Task: estimate the r2SCAN+rVV10 result for the reaction SiH(NMe2)3 → SiH(NMe2)2* + NMe2* (SiH(NMe2)3 = tris(dimethylamino)silane) at a full inhibitor layer of (dimethylamino)trimethylsilane (bound by SiMe3(NMe2) → SiC5H14N* + ½ H2; 2.0 per nm²) on pristine W(110) (1.48 nm² cell) (remark: an unconfirmed saddle; other bonds change too; the inhibitors move aside, over an unknown barrier).
Answer: reacting Si-N distance at the transition state 2.90 Å, reacting Si-W distance at the transition state 2.45 Å and reacting N-W distance at the transition state 2.18 Å

Task: estimate the rev-vdW-DF2 result for Be on In's site in free-standing monolayer InSe (remark: a lower bound, as the guest's own compounds aren't counted; not checked against measurements).
Answer: E^f[D^0] at the In-rich limit, with hcp Be as the Be reservoir 0.73 eV and E^f[D^0] at the Se-rich limit, with hcp Be as the Be reservoir -0.16 eV

Q: What does r2SCAN+rVV10//rev-vdW-DF2 give for the transfer of one hydrogen atom from NH3* to the surface, leaving NH2*, on Ru(0001) initially covered with 1.3 EtCp groups/nm² (1.59 nm² cell) (remark: the same calculation in rev-vdW-DF2 missed its lab check on clean surfaces' barriers)?
A: The activation barrier relative to the adsorbed reactant is 1.31 eV and the activation barrier for the back reaction starting from separately adsorbed products is 1.57 eV.

Q: What does r2SCAN+rVV10//rev-vdW-DF2 give for decomposition of adsorbed Ti(NH2)F4 to adsorbed TiF4 and adsorbed NH2 on N/Ti-terminated TiN(100) (remark: the same calculation in rev-vdW-DF2 missed its lab check)?
A: The activation barrier relative to the adsorbed reactant is 1.36 eV.

Task: estimate the HSE06+D3(BJ)//r2SCAN+rVV10 result for a single Cu adatom on Si(111), with one CH3 on each top Si atom (unreacted with the surface) (remark: the same calculation in r2SCAN+rVV10 missed its lab check; an atom lies within the surface).
Answer: adatom binding energy Eb, free-atom reference (positive = bound) 1.81 eV

Q: What does binary-encounter-Bethe (BEB) theory on Hartree-Fock orbitals with an ωB97M-V threshold give for gaseous [NbCl5]2 (name: niobium pentachloride dimer) (remark: not checked against measurements; Hartree-Fock's electronic state may differ from DFT's)?
A: The electron-impact ionization rate constant (Maxwellian EEDF, Te = 2 eV) is 4.6e-16 m³/s, the electron-impact ionization rate constant (Maxwellian EEDF, Te = 3 eV) is 5e-15 m³/s, the electron-impact ionization rate constant (Maxwellian EEDF, Te = 5 eV) is 4e-14 m³/s and the electron-impact ionization rate constant (Maxwellian EEDF, Te = 10 eV) is 2.3e-13 m³/s.

Task: estimate the TASK result for V_O near the SiO2/Si3N4 interface (5.2 Å into the amorphous SiO2 from interface 2, at a site bonded to 2 Si) (remark: one site in one model; a metastable level in HSE06; not converged with the cell's size; the same calculation in HSE06 missed its lab check).
Answer: ε(+2/+1) − E_VBM, a-Si3N4 0.65 eV

Q: What does r2SCAN+rVV10 give for the reaction Si-N + NH3 → Si-NH2 + H-N of one molecule with one Si-N bond in amorphous SiCN:H with a hydrogen content of 21 at.% (simulation cell Si46N32C26H28) (at one 1.79 Å bond picked for a low transition state and for a low product, with the attacked Si bonded to 1 H and 3 N, and the leaving N to 3 Si at angles of 89° and 120° to the bond) (remark: this method missed its lab check on reaction energies; the glass is a bond-switching model; this glass's gap and easiest reactions may be those of defects; the molecule falls apart with next to no barrier)?
A: The overall reaction energy from the free gas molecule and guest-free glass to the product (negative if downhill) is -1.17 eV.

Task: estimate the RPBE//rev-vdW-DF2 result for H2(ads) + Cl(ads) → HCl(ads) + H(ads) on Al-terminated Al3Ta(110).
Answer: activation energy relative to the separately adsorbed reactants 1.46 eV

Q: What does LAK + Boltzmann transport give for Mo/Si-terminated A15 Mo3Si(100) with one adsorbed Cl atom per cell (95 Å² surface cell) (remark: the same calculation in r2SCAN missed its lab check on pure metals)?
A: The non-specularity 1 − p of electron scattering (0 if specular) is 0.325, the Δρ·d per surface, thick-film limit, averaged over current directions is 6.55 μΩ cm nm, the single-surface contribution to Δρ·d in a thick film with current along the better-conducting of two orthogonal in-plane axes is 6.54 μΩ cm nm, the resistivity increase times film thickness per surface in the thick-film limit, for current along the more resistive of two perpendicular surface axes is 6.57 μΩ cm nm, the diffuse electron scattering cross section per defect is 21.5 Å² and the rise in ρd above the clean-surface value, normalised to one defect per nm² is 4.33 μΩ cm nm.

Q: What does HSE06 on r2SCAN geometries give for an In atom (neighbours O at 2.10, 2.18, 2.18, 2.19, 2.27 and 2.42 Å; nearest metal In at 3.23 Å; 3.53 Å from the defect) at an O vacancy (charge +2; the missing O was bonded to 3 In and 1 Zn; nearest metals In at 2.1 Å, Zn at 2.5 Å, In at 2.6 Å, In at 2.6 Å and In at 3.5 Å) in amorphous In-Zn oxide (In:Zn = 1:1) (remark: such values missed their lab check, which had only other elements; a learned potential made the glass; includes a lasting rearrangement of the glass)?
A: The ¹¹⁵In NMR quadrupolar coupling parameter C_Q is 230 MHz and the quadrupolar asymmetry is 0.25.

Q: What does ωB97X-D3(BJ) give for gaseous SiBr(NMe2)2⁺ (singlet, cation of: bromobis(dimethylamido)silicon)?
A: The R_Si–Br is 2.131 Å, the center-to-ligand Si-N separation is 1.649 Å, the Br–Si–N valence angle is 118 deg and the bond angle ∠(N–Si–N) is 124 deg.

Task: estimate the harmonic transition-state theory on RPBE//rev-vdW-DF2 result for the reaction Co(tmeda)* → Co* + tmeda* on Si-terminated CoSi2(111) precovered with 2.7 Co per nm² (1.12 nm² cell, tmeda: tetramethylethylenediamine) (remark: the barrier may be far too high, as the path may not begin at the reactant's lowest pose).
Answer: log10(kf/s⁻¹) at 200 °C 2.2, log10(kf/s⁻¹) at 300 °C 4.2, log10(kf/s⁻¹) at 400 °C 5.6 and log10 of the reverse rate coefficient in s⁻¹ per surface site at 300 °C, for unit coverages of the reacting species 4.1

Task: estimate the optB88-vdW//rev-vdW-DF2 result for a (102)-oriented surface of rhodium silicide Rh2Si (space group Pnma) (outer planes as cut: Si/Si/Si/Rh at depths of 0.0/0.1/0.2/0.4 Å, axes: 5.5 × 3.9 × 7.4 Å) (remark: not checked against measurements).
Answer: surface energy σ (at mid-range chemical potentials) 2.16 J m⁻²

Task: estimate the r2SCAN meta-GGA result for Cu-doped Σ9 (114)[1-10] symmetric tilt grain boundary of fcc Rh (one solute atom per 1.23 nm²) (remark: only its sign was checked against measurements; the host has moments that may be an artifact; the fracture surfaces are metastable).
Answer: Rice-Wang embrittlement energy per solute atom, signed negative for embrittlers and positive for cohesion enhancers, solute at its lowest-energy site on either fracture surface -0.39 eV and change in ideal work of separation per area, solute in its most stable free-surface site on either side -0.05 J m⁻²

Q: What does ωB97M-V//ωB97X-D3(BJ) give for the gas-phase dissociative ionization e⁻ + dmbd → CH3CCH2⁺ + CH3CCH2 + 2 e⁻ (parent molecule: 2,3-dimethyl-1,3-butadiene)?
A: The thermochemical onset at 0 K is 11.95 eV.

Q: What does binary-encounter-Bethe (BEB) theory on Hartree-Fock orbitals with an ωB97M-V threshold give for gaseous Co(CO)(NO)(SMe2) (name: carbonyl(dimethyl sulfide)(nitrosyl)cobalt) (remark: not checked against measurements; its ionization threshold is unsure; Hartree-Fock's electronic state may differ from DFT's; spin-contaminated)?
A: The total electron-impact ionization cross section at 50 eV is 14.2 Å², the total electron-impact ionization cross section at 70 eV is 15.8 Å², the total electron-impact ionization cross section at 100 eV is 16.0 Å², the total electron-impact ionization cross section at 200 eV is 13.7 Å², the total electron-impact ionization cross section at 500 eV is 8.60 Å² and the total electron-impact ionization cross section at 1000 eV is 5.37 Å².

Q: What does PBEsol on HSE06 geometries give for an iron dopant on a gallium site in beta-gallium oxide (space group C2/m) (charge +1, spin 2, on the Ga site with 6 O at a mean 2.00 Å, about C1 symmetry, nucleus: O with 2 Ga at 1.84 to 1.94 Å and 1 Fe at 1.96 Å, 1.96 Å from the atom with the most spin) (remark: the ground state is unsure)?
A: The Fermi contact hyperfine coupling a_iso of ¹⁷O is -20.3 MHz, the anisotropic ¹⁷O hyperfine coupling constant b (A∥ = a + 2b) is -3.32 MHz, the ¹⁷O NQCC is 3.85 MHz and the net spin within the atom's Voronoi cell is 0.225 electrons.

Q: What does r2SCAN meta-GGA give for an In atom (bonded to 5 O; to 6 O without the defect; 2.35 Å from the defect) at an O vacancy holding one H (charge +1; as H on metal; the missing O was bonded to 2 In and 2 Zn; nearest metals In at 2.1 Å, In at 2.3 Å, Zn at 2.5 Å, Zn at 3.1 Å and In at 3.7 Å) in a-InGaZnO (In:Ga:Zn = 2:1:2) (remark: such values missed their lab check, which had only other elements; a learned potential made the glass)?
A: The ¹¹⁵In NMR quadrupolar coupling parameter C_Q is -152 MHz and the quadrupolar asymmetry is 0.38.

Task: estimate the r2SCAN+rVV10 result for single In atom on free-standing monolayer 1H-MoTe2 with one Te of the top layer substituted by O (at the transition state for passing through).
Answer: out-of-plane position relative to the sheet centre plane -2.40 Å, Bader partial charge of indium 0.51 e, Hirshfeld spin population of In, N↑ − N↓ 0.03 Bohr magnetons, N↑ − N↓ 1 Bohr magnetons, r_min(In–Te) 2.64 Å and r_min(In–Mo) 2.97 Å

Q: What does r2SCAN meta-GGA give for an O atom (bonded to 2 In and 1 Ga; 3.32 Å from the defect) at interstitial H (charge -1; as a hydroxyl; nearest metals Ga at 2.4 Å, Ga at 2.5 Å, Ga at 2.5 Å, Ga at 2.8 Å and In at 2.9 Å) in In-Ga-O in the amorphous phase (In:Ga at. ratio 1:1) (remark: not checked against measurements; a learned potential made the glass; it may ionize in a larger cell; metals trap two of the electrons, and in HSE06 such forms are almost never as stable as charge +1; includes a lasting rearrangement of the glass; without the cell's charged background, about 0.2 eV higher per unit of positive charge; with the core hole its sign may differ)?
A: The ΔEB(O 1s, initial state) with respect to the pristine-film O average is -0.41 eV and the O 1s binding energy shift without final-state effects, relative to the same atom in the absence of the defect is 0.14 eV.

Q: What does r2SCAN meta-GGA give for O_i in a-In-Ga-Zn-O (In:Ga:Zn = 1:3:6) (at a site where it rests at charge 0 as a peroxide ion, with O bonded to Ga at 1.93 Å, Ga at 1.95 Å, and O bonded to Zn at 1.97 Å, Zn at 2.05 Å) (remark: a learned potential made the glass; not checked against measurements, and a related check on crystals missed; a single hole may be bound too weakly; one site in one model; includes a lasting rearrangement of the glass)?
A: The correlation energy U including structural relaxation is 0.12 eV.

Task: estimate the r2SCAN + T-matrix and Boltzmann transport result for V_O in ZnO (zinc oxide) (neutral, 1e20 defects/cm³, averaged over directions) (remark: this method missed its lab check; a lower structure may have been missed; this charge state may not be the stable one).
Answer: phononic thermal conductivity kph at 200 K 50.2 W/(m K), phononic thermal conductivity kph at 400 K 24.9 W/(m K) and phononic thermal conductivity kph at 600 K 16.2 W/(m K)

Q: What does DD-PBE0 on HSE06 geometries give for a carbon dopant on an oxygen site in MgO (magnesium oxide) (charge +3, spin 1/2, about Cs symmetry, nucleus: Mg with 5 O at 1.88 to 2.32 Å and 1 C at 1.97 Å, 1.97 Å from the atom with the most spin) (remark: this charge is never the stable one; the isotropic part lacks core polarization)?
A: The isotropic part of the ²⁵Mg hyperfine tensor is -28.4 MHz and the anisotropic ²⁵Mg hyperfine coupling constant b (A∥ = a + 2b) is -3.42 MHz.